First-principles data

[PET-MAD-S 1.6 (machine-learned potential)] GeSi3O8 (Cmmm), -1.5% biaxial strain in the (010) plane: wavenumber of the lowest-lying optical phonon at the Brillouin zone centre (negative if imaginary) = 203.7 cm-1
[DFT (PBE)] ordered Sn0.5Si0.5Ge4C (Cm), biaxially strained by +1.6% in the (010) plane: theoretical band gap E_g = 0.00 eV
[DFT-LDA] SnSb (P63/mmc): mean density of states in a window of roughly ±0.4 eV centred on E_F = 0.474 states/eV per atom
[DFT (PBEsol)] Cd2Sb2O7 (Fd-3m), +1% uniaxial strain along [001]: volume = 12.6 Å3/atom
[DFT (r2SCAN)] TiWGe (P-62m), at 6 GPa: volume strain ε_V = -2.871 %
[PBE+D3(BJ)] lead tin oxide (PbSnO2) (P4mm), [001] axis strained uniaxially by +2%: wavenumber of the lowest-lying optical phonon at the Brillouin zone centre (negative if imaginary) = 96.38 cm-1
[DFT (PBEsol)] Li4CaN2 (I41/amd), +1.2% biaxial strain in the (001) plane: lattice strain Δd/d_0 of the (001) planes = -0.564 %
[PET-OMAD-S+D3(BJ) (machine-learned potential)] ZrPCl (P3m1), biaxially strained by +1.2% in the (0001) plane: wavenumber of the lowest-lying optical phonon at the Brillouin zone centre (negative if imaginary) = 140.8 cm-1
[DFT-LDA] gold bismuth hydride (AuBiH4) (Cmmm), 2 GPa: mean density of states in a window of roughly ±0.2 eV centred on E_F = 0.244 states/eV per atom
[PET-OMat-S (machine-learned potential)] Ge2VSbSe5 (P3m1) (remark: doubtful: it includes the strain energy of another functional's geometry): ΔH_f = -0.29 eV/atom
[rev-vdW-DF2] Ge2SbAlSe5 (P3m1), biaxially strained by +1.6% in the (0001) plane: volume = 23.8 Å3/atom
[DFT (PBEsol)] lithium silver copper arsenide (Li4AgCuAs2) (R3m) (remark: doubtful: it includes the strain energy of another functional's geometry): ΔH_f = -0.47 eV/atom
[DFT (PBEsol)] Co3Pt2Pd3 intermetallic (P4mm): mean density of states in a window of roughly ±0.2 eV centred on E_F = 1.048 states/eV per atom, DOS spin polarization near E_F = -37.07 %, maximum site-projected spin moment = 1.909 μB
[PET-OMAD-S (machine-learned potential)] ordered Sn0.75Si0.25O2 (C2/m), (001)-plane biaxial strain: +1%, cell clamped out of plane: strain energy = 3.246 meV atom⁻¹, mean in-plane stress σ_∥ (positive = tensile) = 4.641 GPa
[DFT-LDA] NiCu3Al3 intermetallic (Cm): theoretical band gap E_g = 0.00 eV
[DFT (PBEsol)] cinnabar-type mercury selenide (remark: doubtful): theoretical band gap E_g = 0.54 eV; vs experiment: HgSe (F-43m): band gap = 0.0 eV (zero-gap material)
[DFT (PBEsol)] Mg3SbBi (P3m1), +1.6% biaxial strain in the (0001) plane, other dimensions held: wavenumber of the lowest-lying optical phonon at the Brillouin zone centre (negative if imaginary) = 60.86 cm-1
[DFT (r2SCAN)] CaMg2Bi2 intermetallic (P-3m1), [0001] axis strained uniaxially by -1.5%: theoretical minimum direct energy gap = 1.081 eV
[DFT (PBE)] cobalt nickel silicide (CoNiSi4) (C2/m): ΔH_f = -0.45 eV/atom
[DFT (PBEsol)] calcium zinc telluride (CaZnTe2) (R-3m) (remark: without LO-TO splitting): top zone-centre optical mode = 193 cm-1
[DFT (PBE)] sodium strontium manganese arsenide (NaSr2MnAs3) (Cm): maximum site-projected spin moment = 3.470 μB
[DFT (PBE)] CsCl-type LiAg (Pm-3m): ΔH_f = -0.22 eV/atom
[DFT (r2SCAN)] yttrium silver germanide (YAgGe) (P-62m), -3% strain along [11-20], no Poisson relaxation: mean nearest-neighbour distance = 2.759 Å, minimum distance from Ge to its nearest neighbors = 2.661 Å, longest Ge bond length in the first coordination shell = 2.996 Å
[DFT (PBE)] ordered In1.25Ga0.75O3 (P1), biaxially strained by -1% in the (001) plane: cell parameter a = 5.319 Å, cell length b = 5.431 Å, lattice parameter c = 7.960 Å, ρ_calc = 7.043 g/cm³, mean nearest-neighbour distance = 2.033 Å, minimum distance from In to its nearest neighbors = 2.125 Å